{"formula": "gaseous MoCpBr2", "case": "name: dibromo(cyclopentadienyl)molybdenum", "xc": "ωB97M-V//ωB97X-D3(BJ)", "remark": "not checked against measurements", "vertical ionisation energy (VIE) [eV]": 7.60, "first adiabatic ionization energy [eV]": 7.34, "vertical electron affinity [eV]": 1.73, "adiabatic electron affinity [eV]": 1.91, "vertical photodetachment energy of the anion [eV]": 2.06}
{"formula": "4H-SiC", "sg": "P63mc", "case": "Cl on C's site next to a vacancy of C, on the hexagonal site of C and the hexagonal site of C, net spin 1 μB at charge +2 and 0 μB at charge +1, in a metastable form at charge +2", "xc": "DFT-HSE06", "remark": "from an extrapolated curve; such barriers missed their lab check, and real ones can be far lower", "classical thermal barrier for electron capture from the 1D configuration-coordinate model, starting charge state +2 [eV]": 1.42}
{"formula": "sapphire (Al2O3)", "case": "Mg interstitial, charge +2, no free-carrier scattering, 1e20 defects/cm³, averaged over directions", "xc": "HSE06 (partly with r2SCAN force constants) + T-matrix and Boltzmann transport", "remark": "the same calculation in r2SCAN missed its lab check on dopants that give free carriers; the defect's scattering is probably a little low", "200 K lattice thermal conductivity [W/m·K]": 53.6, "400 K lattice thermal conductivity [W/m·K]": 22.2, "600 K lattice thermal conductivity [W/m·K]": 14.8}
{"formula": "aluminum-doped wurtzite Zn0.67Mg0.33O (4.17% of the cation sites) with 2.08% compensating cation vacancies", "case": "stress-free, one quasi-random Zn29Mg16Al2O48 cell", "xc": "r2SCAN+rVV10", "effective coordination number (ECN) of O": 3.9, "d_mean(O), bond length [Å]": 1.953}